Crystal, Case, Functional, Remark, Result
"freestanding Hf0.5Zr0.5O2 membrane with (011) faces and 8 cation layers, derived from the monoclinic P21/c polymorph", "Hf and Zr alternating plane by plane, 1 surface O swapped one-for-one for NH on each side of a cell of area 38 Å²", one-shot HSE06 on r2SCAN+rVV10 orbitals and geometries, not checked against measurements; sensitive to the arrangement of H; the k-mesh can miss a band edge, ionisation energy on the higher-vacuum-level side 6.78 eV; ionisation potential referenced to the lower of the two faces' vacuum levels 6.74 eV; EA (higher-vacuum-level surface) 1.61 eV; EA (lower-vacuum-level face) 1.57 eV; calculated bandgap (counting any surface states) 5.18 eV
polar o-phase (Pca21) ZrO2 (110) film with 8 layers of metal ions and vacuum on both sides, "bulk P along [001], NH3 surface density of 3 per 37 Å² on each of the two faces", one-shot HSE06 on r2SCAN+rVV10 orbitals and geometries, this method missed its lab check; some molecules are loosely bound and turn easily; sensitive to the arrangement of H; the k-mesh can miss a band edge, ionisation potential from the bulk valence band maximum averaged over the two faces 6.18 eV
isolated slab with 6 metal-atom layers built from bulk P42/nmc HfO2 in the (101) orientation, "indexed on a 3.6 × 3.6 × 5.2 Å cell, bare, doped with 2 N for O and 1 O vacancy per 45 Å² cell, dopants in the middle layers", r2SCAN+rVV10, not checked against measurements; the doped film is only metastable; the k-mesh can miss a band edge, ionisation energy on the higher-vacuum-level side 6.91 eV; ionisation potential referenced to the lower of the two faces' vacuum levels 6.57 eV; EA (higher-vacuum-level surface) 2.80 eV; EA (lower-vacuum-level face) 2.46 eV; calculated bandgap (counting any surface states) 4.11 eV